Calculated properties

ωB97X-D3(BJ) run on gas-phase oxidative addition NbCp(CO)3 + H2 → NbH2Cp(CO)3 finished: internuclear distance R(H–H) of the broken bond in the product structure = 2.03 Å, Mayer BO of the ruptured H-H bond at the product geometry = 0.00, new Nb–H bond length in the product = 1.79 Å, Hirshfeld charge on Nb in the product = 0.31 e
ωB97X-D3(BJ) run on the reactant complex of the gas-phase protolysis SiH2Cl2 + (CH3)2NNH2 → SiHCl2NHN(CH3)2 + H2, singlet finished: interatomic distance for the H-H bond made in the reaction = 2.12 Å, Mayer bond index for the H-H bond formed by the reaction = 0.00
ωB97X-D3(BJ) run on gas-phase abstraction SiH(N(CH3)2)3 + H → Si(N(CH3)2)3 + H2 finished: internuclear distance R(H–H) of the bond created in the second product = 0.76 Å, H–H Mayer bond order (newly formed bond, second product) = 1.00
ωB97X-D3(BJ) run on gas-phase oxidative addition Ir(EtCp)(CO) + H2 → IrH2(EtCp)(CO) finished: internuclear distance R(H–H) of the broken bond in the product structure = 1.98 Å, Mayer BO of the ruptured H-H bond at the product geometry = 0.03, new Ir–H bond length in the product = 1.58 Å, MBO(Ir–H) for the new bond in the product = 0.88, Hirshfeld charge on Ir in the product = 0.06 e
ωB97X-D3(BJ) run on bimolecular gas-phase abstraction step H + SiH3N(CH3)2 → SiH2N(CH3)2 + H2 finished: internuclear distance R(H–H) of the bond created in the second product = 0.76 Å, H–H Mayer bond order (newly formed bond, second product) = 1.00
ωB97X-D3(BJ) run on transition state of the gas-phase oxidative addition Rh(hfac)(CO)2 + H2 → RhH2(hfac)(CO)2, singlet path; hfac: hexafluoroacetylacetonate finished: breaking H-H bond distance = 0.95 Å, MBO(H–H) for the bond being broken = 0.52, Rh-H distance (shorter forming bond) = 1.65 Å, Rh-H Mayer bond order (shorter forming bond) = 0.53, Rh-H distance (longer forming bond) = 1.68 Å, Rh-H Mayer bond order (longer forming bond) = 0.47
ωB97X-D3(BJ) run on the transition state of the gas-phase addition Nb((CH3)3CN)(N(CH3)2)3 + H2 → NbH((CH3)3CNH)(N(CH3)2)3, singlet path finished: breaking H-H bond distance = 1.14 Å, MBO(H–H) for the bond being broken = 0.39, distance between the Nb and H atoms of the bond being made = 2.04 Å, Mayer bond order between the bond-forming Nb and H atoms = 0.60, distance between the H and N atoms of the bond being made = 1.28 Å, Mayer bond order between the bond-forming H and N atoms = 0.38
ωB97X-D3(BJ) run on activated complex in the gas-phase addition reaction between OsO4 and H2 that gives OsH(O)3(OH), S = 0 pathway finished: breaking H-H bond distance = 1.06 Å, MBO(H–H) for the bond being broken = 0.41, distance between the Os and H atoms of the bond being made = 1.94 Å, Mayer bond order between the bond-forming Os and H atoms = 0.46, distance between the H and O atoms of the bond being made = 1.23 Å, Mayer bond order between the bond-forming H and O atoms = 0.38
ωB97X-D3(BJ) run on gas-phase oxidative addition of H2 to Ru(CH2CHCHCH2)(CO)2 to form RuH2(CH2CHCHCH2)(CO)2 (remark: a species has a lower, rearranged form) finished: internuclear distance R(H–H) of the broken bond in the product structure = 2.11 Å, Mayer BO of the ruptured H-H bond at the product geometry = 0.00, Ru-H distance (shorter new bond in the product) = 1.60 Å, Ru-H Mayer bond order (shorter new bond in the product) = 0.83, Ru-H distance (longer new bond in the product) = 1.63 Å, Ru-H Mayer bond order (longer new bond in the product) = 0.80
ωB97X-D3(BJ) run on activated complex of the gas-phase reaction in which SiH4 silylates GeH4 to yield GeH3SiH3 and H2, S = 0 pathway finished: incipient H–H bond length = 1.14 Å, Mayer bond order of the nascent H–H bond = 0.27
ωB97X-D3(BJ) run on AlH(CH3)2 + N2H4 → Al(NH2NH)(CH3)2 + H2 TS (protolysis, gas phase), S = 0 pathway finished: incipient H–H bond length = 1.00 Å, Mayer bond order of the nascent H–H bond = 0.49
ωB97X-D3(BJ) run on the gas-phase oxidative addition Ru(cymene) + H2 → RuH2(cymene), cymene: p-cymene finished: length of the reacting H–H bond in the second reactant = 0.76 Å, MBO of the reacting H–H bond in reactant 2 = 1.00
ωB97X-D3(BJ) run on gas-phase reaction HF + SiH(NH2)3 → H2 + SiF(NH2)3, second reactant: a molecular model of a hydride on nitride; surface modeled: silicon nitride finished: H-H distance (new bond in the first product) = 0.76 Å, H-H Mayer bond order (new bond in the first product) = 1.00, r_Si–F (new bond in product 2) = 1.61 Å, Si–F Mayer bond order in the second product (new bond) = 1.09, Hirshfeld charge of the silicon atom in the second product = 0.50 e
ωB97X-D3(BJ) run on bimolecular gas-phase abstraction step H + SiCl(CH3)3 → SiCl(CH2)(CH3)2 + H2 finished: internuclear distance R(H–H) of the bond created in the second product = 0.76 Å, H–H Mayer bond order (newly formed bond, second product) = 1.00
ωB97X-D3(BJ) run on activated complex in the gas-phase addition reaction between MoOCl4 and H2 that gives MoH(OH)Cl4, S = 0 pathway finished: breaking H-H bond distance = 1.06 Å, MBO(H–H) for the bond being broken = 0.30, distance between the Mo and H atoms of the bond being made = 1.76 Å, Mayer bond order between the bond-forming Mo and H atoms = 0.62, distance between the H and O atoms of the bond being made = 1.25 Å, Mayer bond order between the bond-forming H and O atoms = 0.39
ωB97X-D3(BJ) run on the gas-phase oxidative addition RhCl3 + H2 → RhH2Cl3 finished: length of the reacting H–H bond in the second reactant = 0.76 Å, MBO of the reacting H–H bond in reactant 2 = 1.00
ωB97X-D3(BJ) run on the reactant complex of the gas-phase protolysis SiH3N(CH3)2 + HCOOH → SiH2(N(CH3)2)(OCHO) + H2, singlet finished: interatomic distance for the H-H bond made in the reaction = 3.17 Å, Mayer bond index for the H-H bond formed by the reaction = 0.00
ωB97X-D3(BJ) run on SiH(CH3)3 + HI → SiI(CH3)3 + H2 TS (protolysis, gas phase), S = 0 pathway finished: incipient H–H bond length = 0.84 Å, Mayer bond order of the nascent H–H bond = 0.57
ωB97X-D3(BJ) run on the reactant complex of the gas-phase reaction MoH2Cp2 + HOSiH2OSiH2OH → MoH(OSiH2OSiH2OH)Cp2 + H2, singlet; second reactant: a molecular model of a pair of neighbouring silanols; surface modeled: silica finished: interatomic distance for the H-H bond made in the reaction = 1.89 Å, Mayer bond index for the H-H bond formed by the reaction = 0.00
ωB97X-D3(BJ) run on oxidative addition (OA) saddle point of the gas-phase reaction RhH(CO)3 + H2 → RhH3(CO)3, S = 0 pathway, step 1 of 2 finished: H···H separation for the bond broken by the reaction = 0.77 Å, Mayer bond order of the H-H bond cleaved in the reaction = 0.92, rhodium–hydrogen distance of the shorter bond formed during the reaction = 2.36 Å, Rh–H bond order (Mayer) for the shorter of the bonds formed in the reaction = 0.08, Rh···H separation for the longer bond made in the reaction = 2.86 Å, Mayer bond order of the longer Rh-H bond formed in the reaction = 0.07
ωB97X-D3(BJ) run on gas-phase oxidative addition of H2 to PtCl2(CO) to form PtH2Cl2(CO) (remark: a species has a lower, rearranged form) finished: internuclear distance R(H–H) of the broken bond in the product structure = 1.95 Å, Mayer BO of the ruptured H-H bond at the product geometry = 0.04, Pt-H distance (shorter new bond in the product) = 1.50 Å, Pt-H Mayer bond order (shorter new bond in the product) = 0.93, Pt-H distance (longer new bond in the product) = 1.54 Å, Pt-H Mayer bond order (longer new bond in the product) = 0.84
ωB97X-D3(BJ) run on reactant complex (RC) of the silylation AlH(CH3)2(g) + SiH2Cl2(g) → Al(SiHCl2)(CH3)2(g) + H2(g), in the singlet electronic state finished: interatomic distance for the H-H bond made in the reaction = 2.34 Å, Mayer bond index for the H-H bond formed by the reaction = 0.00
ωB97X-D3(BJ) run on gas-phase oxidative addition Ir(MeCp) + H2 → IrH2(MeCp) finished: internuclear distance R(H–H) of the broken bond in the product structure = 2.10 Å, Mayer BO of the ruptured H-H bond at the product geometry = 0.00, new Ir–H bond length in the product = 1.61 Å, MBO(Ir–H) for the new bond in the product = 0.93, Hirshfeld charge on Ir in the product = 0.06 e
ωB97X-D3(BJ) run on oxidative-addition intermediate for Pt(PF3)3(g) + H2(g) → PtH2(PF3)3(g), 2S+1 = 1, both reactant-side and product-side bonds present finished: H···H separation for the bond broken by the reaction = 0.83 Å, Mayer bond order of the H-H bond cleaved in the reaction = 0.73, Pt–H distance (bond formed in the reaction) = 1.90 Å, MBO(Pt–H) for the bond formed during the reaction = 0.25
ωB97X-D3(BJ) run on transition state of the gas-phase oxidative addition MoCp2 + H2 → MoH2Cp2, reaction in the triplet state finished: breaking H-H bond distance = 1.00 Å, MBO(H–H) for the bond being broken = 0.42, Mo-H distance (shorter forming bond) = 1.74 Å, Mo-H Mayer bond order (shorter forming bond) = 0.52, Mo-H distance (longer forming bond) = 1.75 Å, Mo-H Mayer bond order (longer forming bond) = 0.52
ωB97X-D3(BJ) run on oxidative addition (OA) saddle point of the gas-phase reaction Co(CH2CHCH2)(CO)2 + H2 → CoH2(CH2CHCH2)(CO)2, S = 0 pathway, step 1 of 2 finished: H···H separation for the bond broken by the reaction = 0.77 Å, Mayer bond order of the H-H bond cleaved in the reaction = 0.93, cobalt–hydrogen distance of the shorter bond formed during the reaction = 2.20 Å, Co–H bond order (Mayer) for the shorter of the bonds formed in the reaction = 0.06, Co···H separation for the longer bond made in the reaction = 2.59 Å, Mayer bond order of the longer Co-H bond formed in the reaction = 0.05
ωB97X-D3(BJ) run on transition state of the gas-phase protolysis MoH2Cp2 + HCOOH → MoH(HCOO)Cp2 + H2, S = 0 pathway finished: incipient H–H bond length = 0.78 Å, Mayer bond order of the nascent H–H bond = 0.81
ωB97X-D3(BJ) run on SiH2Cl2 + H2O2 → SiHCl2OOH + H2 TS (protolysis, gas phase), S = 0 pathway finished: incipient H–H bond length = 1.13 Å, Mayer bond order of the nascent H–H bond = 0.34
ωB97X-D3(BJ) run on the transition state of the gas-phase protolysis SiH2I2 + HCOOH → SiHI2OCHO + H2, singlet path finished: incipient H–H bond length = 1.01 Å, Mayer bond order of the nascent H–H bond = 0.41
ωB97X-D3(BJ) run on abstraction reaction Ni(dmap)2(g) + H(g) → Ni(CH3N(CH3)CHCH(CH3)O)(dmap)(g) + H2(g), dmap: 1-dimethylamino-2-propoxide finished: internuclear distance R(H–H) of the bond created in the second product = 0.76 Å, H–H Mayer bond order (newly formed bond, second product) = 1.00
ωB97X-D3(BJ) run on transition state of the gas-phase oxidative addition Rh(acac) + H2 → RhH2(acac), triplet path, step 2 of 2; acac: acetylacetonate finished: H···H separation for the bond broken by the reaction = 1.86 Å, Mayer bond order of the H-H bond cleaved in the reaction = 0.07, rhodium–hydrogen distance of the shorter bond formed during the reaction = 1.54 Å, Rh–H bond order (Mayer) for the shorter of the bonds formed in the reaction = 0.95, Rh···H separation for the longer bond made in the reaction = 1.57 Å, Mayer bond order of the longer Rh-H bond formed in the reaction = 0.94
ωB97X-D3(BJ) run on the reactant complex of the gas-phase protolysis MoH2Cp2 + CH3OH → MoH(CH3O)Cp2 + H2, singlet finished: interatomic distance for the H-H bond made in the reaction = 1.91 Å, Mayer bond index for the H-H bond formed by the reaction = 0.03